First-principles data

Crystal  System  Functional  Remark  Result
an O vacancy with added N near the interface of amorphous HfO2 on amorphous Al2O3  0.1 Å into the amorphous Al2O3 from interface 1  HSE06  one site in one model; includes a wider rearrangement of the stack; not checked against measurements  nitrogen binding energy (positive when bound, relative to the free atom) for a charge-conserving reaction at q = -1 9.24 eV; Eb(N) at EF = EC of a-HfO₂ (vs. free N atom, Eb > 0 means bound) 9.21 eV
Se vacancy with added N near the interface of amorphous Al₂O₃ on monolayer WSe₂  at a depth of 1.6 Å in single-layer WSe₂ from interface 1  HISS  one site in one model; includes a wider rearrangement of the stack; not checked against measurements  nitrogen binding energy (positive when bound, relative to the free atom) for a charge-conserving reaction at q = 0 6.14 eV; nitrogen binding energy (positive when bound, relative to the free atom) for a charge-conserving reaction at q = -1 6.88 eV; N binding energy vs. the free atom, positive when bound, EF at the 1L-WSe₂ VBM 6.14 eV; binding energy (positive if bound) relative to a free N atom, Fermi level at mid-gap of monolayer WSe₂ 6.63 eV; N binding energy vs. the free atom, positive when bound, EF at the 1L-WSe₂ CBM 6.88 eV
an O vacancy with added N near the interface of amorphous Al2O3 on amorphous InGaZn4O7  6.4 Å into the amorphous InGaZn4O7 from interface 1  HISS  one site in one model; a lower structure may be missing; the passivant doesn't stay bonded at the defect; a nearby site is lower; a lower state of another sort isn't counted; includes a wider rearrangement of the stack; not checked against measurements  energy gain on capture of a free N atom (positive if bound), Fermi level at the a-InGaZn₄O₇ valence band maximum 7.76 eV; energy gain on capture of a free N atom (positive if bound), Fermi level at the centre of the a-InGaZn₄O₇ gap 2.67 eV
an O vacancy with added N near the interface of amorphous HfO2 on amorphous In2O3  5.4 Å into the amorphous HfO2 from interface 1  HISS  one site in one model; a nearby site is lower; a lower state of another sort isn't counted; a lower structure may be missing; the passivant doesn't stay bonded at the defect; includes a wider rearrangement of the stack; an unsure charge correction; not checked against measurements  energy gain on capture of a free N atom (positive if bound), Fermi level at the a-In₂O₃ valence band maximum 9.33 eV; energy gain on capture of a free N atom (positive if bound), Fermi level at the centre of the a-In₂O₃ gap 4.89 eV
oxygen-vacancy–nitrogen complex near the interface of an amorphous HfO₂ film on amorphous SiO₂  d_int = 5.5 Å (in a-HfO₂, from interface #1)  HISS  one site in one model; a lower structure may be missing; the passivant doesn't stay bonded at the defect; includes a wider rearrangement of the stack; an unsure charge correction; not checked against measurements  energy gain on capture of a free N atom (positive if bound), Fermi level at the a-HfO₂ valence band maximum 9.72 eV
an O vacancy with added N near the interface of amorphous ZrO2 on amorphous Al2O3  0.1 Å into the amorphous Al2O3 from interface 1  HSE06  one site in one model; includes a wider rearrangement of the stack; not checked against measurements  nitrogen binding energy (positive when bound, relative to the free atom) for a charge-conserving reaction at q = -1 8.73 eV; Eb(N) at EF = EC of a-ZrO₂ (vs. free N atom, Eb > 0 means bound) 8.73 eV